Computed values

Calculations on 1T-SnS2 with HSE yield a calculated E_g of 2.32 eV. Experiment gives it a band gap of 2.21 eV (single crystal, grown by chemical vapor transport). With evGW0, we obtain for Ruddlesden–Popper NaLaTiO4 a calculated E_g of 5.32 eV. With HSE, we obtain for Bi16Ge16TcTe47 [P1] a calculated E_g of 0.70 eV. Calculations on Sr2CdAs2 [No. 36] with an optimally tuned hybrid with spin-orbit coupling yield a calculated E_g of 1.30 eV. Calculations on CuUF6 [No. 148] with HSE yield a calculated E_g of 1.01 eV. Calculations on CaMgS2 [No. 156] with HSE yield a calculated E_g of 3.76 eV. With HSE, we obtain for Hg4CdGa2Te8 [No. 119] a calculated E_g of 0.97 eV. Calculations on La2NiIr [No. 38] with r²SCAN yield a calculated E_g of 0.00 eV. With HSE, we obtain for Mg2NbN3 [No. 9] a calculated E_g of 2.60 eV. Calculations on Sm2InTe [No. 63] with HSE (remark: 4f levels left out) yield a calculated E_g of 0.00 eV. With HSE, we obtain for Cd2SbI [Pna21] a calculated E_g of 1.50 eV. With r²SCAN, we obtain for Hf3NbMn8 [No. 156] (no spin) a calculated E_g of 0.00 eV.